Calculated properties

r2SCAN with HSE06 band edges predicts that the Si interstitial in m-ZrO2 (remark: a lower state may be missing; the host's gap may be too narrow) has a transition level above valence band (+2/0) of 4.42 eV and a transition level below conduction band (+2/0) of 0.79 eV.

scalar-relativistic r2SCAN gives an isolated neutral In–Pt atom pair (lowest electronic state found, relative to the separated-atom limit) (remark: not checked against measurements) an interaction energy (0.4 Å apart) of 8377.5 eV, an interaction energy (0.45 Å apart) of 5823.9 eV, an interaction energy (0.5 Å apart) of 4181.0 eV, an interaction energy (0.6 Å apart) of 2311.2 eV, an interaction energy (0.7 Å apart) of 1328.2 eV and an interaction energy (0.8 Å apart) of 782.3 eV.

r2SCAN+rVV10 gives GaCl3/c-TaN(100), clean surface, distorted (coverage 0.65 per nm², reacted: split into GaCl2 (on Ta) and Cl (on Ta), 1 Ga-Cl bond opened) (remark: this method missed its lab check; the thin slab distorts; counts from the monomer, though the vapour can be largely dimers; the surface is metastable, as it has a lower form; other products may be lower) a reactive adsorption energy from the gas (negative if exothermic) of -4.52 eV.

r²SCAN gives (O2)_i in low-density a-InGaZnO4 (ρ = 5.24 g cm⁻³) (next to a void, where at charge 0 it settles as triplet-state O2, both O atoms lacking metal bonds, Fermi level at the bottom of the conduction band, O2 gas as the reference state) (remark: a learned potential made the glass; not checked against measurements, and a related check on crystals missed; without dispersion; one site in one model) a formation energy (charge 0) of -0.16 eV, a formation energy (charge -1) of -0.38 eV and a formation energy (charge -2) of -0.58 eV.